Computed values

According to r²SCAN, LaZn3 in Cmcm has a La 5d contribution to N(E_F) in states per eV per La atom of 1.59, a La 4f contribution to N(E_F) in states per eV per La atom of 0.16 and a Zn 3d contribution to N(E_F) in states per eV per Zn atom of 0.012.

According to r²SCAN, AlAuPd in P-62m has a g(E_F) of 0.18 per eV per atom.

At the r²SCAN level, MnNi9Sc2 in P4/mmm shows an average Bader charge of Sc of 1.50 e, an average Bader charge of Mn of 0.68 e and an average Bader charge of Ni of -0.41 e.

At the r2SCAN+U level, AgCl6MnRh in P-31c shows a CBM effective mass of 2.70 m_e.

At the r²SCAN level, F6LiRhSr in P312 shows a cell volume per atom of 14 Å³ per atom.

At the r²SCAN level, AlGa in I4_1/amd shows a spectral width of the hyperbolic regime of 0.00 eV and an average interband contribution to Im(ε) in the 800–2500 nm range of 63.

At the r²SCAN level, YTaPt6 in P4/mmm shows an intensity reflection coefficient at 450 nm of 62 %, an intensity reflection coefficient at 550 nm of 59 %, an intensity reflection coefficient at 633 nm of 55 % and an intensity reflection coefficient at 650 nm of 55 %.

According to r²SCAN, CsF5Hg2 in Immm has a CBM effective mass of 0.44 m_e.

At the r2SCAN+rVV10 level, C6H10N18O2 in P-1 shows an energy separation ΔE to the next valence band of 0.26 eV.

At the r²SCAN level, Ti2NiIr9 in P4/mmm shows a 3d-projected electron count per Ti site in the occupied bands of 2.8, an occupied Ti 3d band center relative to the Fermi level of -2.74 eV, a 3d-projected electron count per Ni site in the occupied bands of 8.8, an occupied Ni 3d band center relative to the Fermi level of -1.97 eV, a 5d-projected electron count per Ir site in the occupied bands of 7.9 and an occupied Ir 5d band center relative to the Fermi level of -3.47 eV.

According to r²SCAN, B4TiY in P6/mmm has an E_form of -0.8 eV per atom.

According to r²SCAN, Na3Pu2S6Zr in C2/m has a g(E_F) of 0.38 per eV per atom.

At the r²SCAN level, Ca3Ce2P6Ti in C2/m shows a hole eff. mass (a direction) of 0.81 m_e, a hole effective mass along b of 0.81 m_e and a m_h* (⊥ ab plane) of 1.3 m_e.

At the r²SCAN level, Cr2LaP2 in I4/mmm shows an average Bader charge of La of 1.57 e, an average Bader charge of Cr of 0.74 e and an average Bader charge of P of -1.52 e.

At the r²SCAN level, Na7O2(PO4) in Ibam shows a r2SCAN band gap before spin-orbit correction of 2.04 eV.

At the r²SCAN level, RhIr3Ga4 in P4/mmm shows an average Bader volume of Rh of 15.7 Å³, an average Bader volume of Ir of 18.1 Å³ and an average Bader volume of Ga of 10.0 Å³.

According to r²SCAN, ZrPdAl in P63/mmc has a g(E_F) of 0.54 per eV per atom.

At the r²SCAN level, La5RuSi2 in Pbam shows a shortest La–Ru distance of 2.71 angstrom and a shortest La–Si distance of 3.17 angstrom.

At the r²SCAN level, Ag2BaP2 in I4/mmm shows a lightness (L*) of 69, a CIELAB a* of 2, a CIELAB b* (+ yellow, − blue) of 6 and a C* (CIELAB color) of 7.

At the r²SCAN level, the Mössbauer signal from 119Sn nuclei in CaInMgSn in Pmmm shows a Sn isomer shift δ (vs. CaSnO3 or SnO2) of 2.15 mm/s, a ΔE_Q(Sn) of -1.46 mm/s, an electric field gradient V_zz at Sn of 15.8 ×10²¹ V/m² and a η_Q(Sn) of 0.84.

At the r2SCAN+U level, MgCoO3 in P-1 shows a spacing between the uppermost valence band and the next one of like spin of 0.26 eV.

At the r²SCAN level, C2RhTa4 in Cmcm shows an E_form of -0.6 eV per atom.

At the r²SCAN level, ErKO12P4 in P2_1 shows an average Bader volume of K of 19.6 Å³, an average Bader volume of Er of 12.3 Å³, an average Bader volume of P of 2.9 Å³ and an average Bader volume of O of 15.7 Å³.

At the r2SCAN+SOC level, CdO6PaTa in P-31c shows a spin splitting of the valence band of 0.00 meV, a valence-band linear Rashba/Dresselhaus spin-splitting coefficient of 0.00 eV Å, a spin splitting Δ_CB of 0.00 meV and a linear spin-splitting coefficient of the conduction band of 0.00 eV Å.